compound  symmetry  system  observed  theory  remark  result
ZrSi3C2Ge2  R3m  -  -  rVV10  doubtful  DOS near E<sub>F</sub> (about ±0.2 eV) 0.385 states/eV per atom
Al<sub>2</sub>O<sub>5</sub>Zn<sub>2</sub>  P6<sub>3</sub>/mmc  -3% biaxial strain parallel to (10-10), zero out-of-plane strain  -  DFT-LDA  -  computed E<sub>g</sub> (direct) 2.538 eV
ILi  Fm-3m  (001) biaxial strain, ε = -2%  -  MACE-MPA-0+D3(BJ) (machine-learned potential)  -  strain energy 3.274 meV atom⁻¹; avg. in-plane stress (+ = tension) -1.085 GPa
STeW  R3m  (0001) biaxial strain, ε = +1%  -  PBE+D3(BJ)  -  out-of-plane strain normal to (0001) -0.590 %
luzonite-type AlAs<sub>4</sub>Ga<sub>3</sub>  -  -  -  PET-MAD-S 1.6 (machine-learned potential)  -  average volume per atom 22.8 Å³ per atom
SrMnS3  P63mc  -  -  HSE06 hybrid DFT  -  maximum site-projected spin moment 3.384 μ_B
In2PAs  P-4m2  +2.25% uniaxial strain along [001], other dimensions held  -  GFN1-xTB (tight binding)  -  lowest ω<sub>opt</sub>(Γ) (< 0 if imaginary) 41.34 cm-1
fcc Cu  -  -  C44 75.8 GPa (fcc), Poisson's ratio 0.343 (rolled), longitudinal speed of sound 5010 m/s (298 K, rolled), transverse speed of sound 2325 m/s (fcc), Debye temperature 343 K (fcc)  DFT-LDA  -  stiffness matrix element C44 99.75 GPa; Hill-averaged Poisson ratio 0.348; longitudinal sound velocity v<sub>l</sub> (polycrystalline) 5.334 km s⁻¹; v<sub>t</sub> (polycrystal) 2.572 km s⁻¹; Debye temperature Θ<sub>D</sub> from the average sound velocity 387.8 K